According to OFR2, YAlB [Cmcm, #63] has a theoretical bandgap energy of 0.00 eV.